{"formula": "CaAl₂Se₂S₂", "sg": "Cccm, #66", "xc": "r2SCAN", "electrons per atom (filled shells, Al 3p)": 1.6, "electrons per atom (filled shells, Se 4p)": 4.8, "band centre from the valence band top (filled shells, Se 4p) [eV]": -1.81, "electrons per atom (filled shells, S 3p)": 4.9, "band centre from the valence band top (filled shells, S 3p) [eV]": -2.14}
{"formula": "Rb₂TlRhCl₆", "sg": "Fm3̄m, #225", "xc": "r2SCAN+rVV10 shifted to the HSE06 gap", "refractive index at long wavelengths": 2.19, "electronic permittivity": 4.80, "refractive index at 589 nm": 2.56, "onset of direct absorption at 1 per μm [eV]": 2.45, "theoretical onset above band gap [eV]": 0.01, "onset of direct absorption at 10 per μm [eV]": 2.52}
{"formula": "La₂CuGaAl₆", "sg": "P4mm, #99", "xc": "r2SCAN", "field gradient Vzz (Cu) [×10²¹ V/m²]": 0.27, "field gradient's asymmetry (Cu)": 0.00, "quadrupole coupling size (Cu) [MHz]": 1.42, "highest NQR line (Cu) [MHz]": 0.709, "field gradient Vzz (Ga) [×10²¹ V/m²]": 0.52, "field gradient's asymmetry (Ga)": 0.00}
{"formula": "CsRb₂Al₃F₁₂", "sg": "R3̄m, #166", "xc": "r2SCAN", "quadrupole coupling size (Rb) [MHz]": 15.9, "highest NQR line (Rb) [MHz]": 7.93, "field gradient Vzz (Al) [×10²¹ V/m²]": -3.46, "field gradient's asymmetry (Al)": 0.07, "quadrupole coupling size (Al) [MHz]": 12.3, "highest NQR line (Al) [MHz]": 3.67}
{"formula": "Sc₃PdAuIn₃", "sg": "P6̄, #174", "xc": "r2SCAN", "states at the Fermi level per eV per atom of its element (Sc 3d)": 0.82, "states at the Fermi level per eV per atom of its element (Pd 4d)": 0.11, "states at the Fermi level per eV per atom of its element (Au 5d)": 0.074, "states at the Fermi level per eV per atom of its element (In 5s)": 0.048, "states at the Fermi level per eV per atom of its element (In 5p)": 0.36}
{"formula": "C₁₁H₁₈N₄O₂S₂", "sg": "P1̄, #2", "xc": "r2SCAN+rVV10", "nearest neighbours (C–H) [Å]": 1.09, "nearest neighbours (O–N) [Å]": 1.26, "nearest neighbours (C–N) [Å]": 1.35, "nearest neighbours (C–S) [Å]": 1.81}
{"formula": "Ir4Zn3Ga", "sg": "I4/mmm", "xc": "r2SCAN", "states at the Fermi level [per eV per atom]": 0.36}
{"formula": "ordered FrI₀.₂Br₀.₈", "sg": "Immm, #71", "xc": "r2SCAN+rVV10", "energy above hull [meV/atom]": 60, "density [g/cm³]": 4.99, "formation energy with spin-orbit coupling [eV/atom]": -1.880}
{"formula": "MgHfIrPt", "sg": "F-43m", "xc": "r2SCAN", "states at the Fermi level per eV per atom of its element (Hf 5d)": 0.43, "states at the Fermi level per eV per atom of its element (Ir 5d)": 0.49, "states at the Fermi level per eV per atom of its element (Pt 5d)": 0.35}
{"formula": "BaAg₂Nb₂O₇", "sg": "Imm2, #44", "xc": "r2SCAN", "field gradient Vzz (Ag) [×10²¹ V/m²]": 15.6, "field gradient's asymmetry (Ag)": 0.12, "field gradient Vzz (Ba) [×10²¹ V/m²]": -0.33, "field gradient's asymmetry (Ba)": 0.25, "quadrupole coupling size (Ba) [MHz]": 1.91, "highest NQR line (Ba) [MHz]": 0.963}
{"formula": "Rb₂KPaO₄", "sg": "P2/m, #10", "xc": "r2SCAN shifted to the HSE06 gap", "refractive index at long wavelengths": 1.78, "electronic permittivity": 3.18, "refractive index at 589 nm": 1.82, "birefringence at long wavelengths": 0.114, "birefringence at 589 nm": 0.121, "Abbe number": 36}
{"formula": "CoUS3", "sg": "Pnma", "xc": "r2SCAN", "states at the Fermi level per eV per atom of its element (Co 3d)": 0.32, "states at the Fermi level per eV per atom of its element (U 6d)": 0.051, "states at the Fermi level per eV per atom of its element (U 5f)": 0.56, "states at the Fermi level per eV per atom of its element (S 3p)": 0.13}
{"formula": "La₃CO₂", "sg": "Fddd, #70", "xc": "r2SCAN", "mean Bader basin volume (La) [Å³]": 20.9, "mean Bader basin volume (C) [Å³]": 18.8, "mean Bader basin volume (O) [Å³]": 14.6}
{"formula": "BaZn₂Ga₃", "sg": "P6/mmm, #191", "xc": "r2SCAN", "states at the Fermi level [per eV per atom]": 0.36}
{"formula": "VWMo₂", "sg": "Fm3̄m, #225", "xc": "r2SCAN", "interband ε2 (3 eV)": 21, "interband ε2 (5 eV)": 20}
{"formula": "MnFe₄IrSi₂", "sg": "P4̄m2, #115", "xc": "r2SCAN + spin-orbit coupling", "magnetic anisotropy constant [MJ/m³]": 2.66, "magnetic anisotropy energy [meV per magnetic atom]": 0.31, "magnetic anisotropy field [T]": 4.5, "magnetic hardness parameter": 1.22, "bound on the energy product [kJ/m³]": 445, "spin magnetisation [T]": 1.50}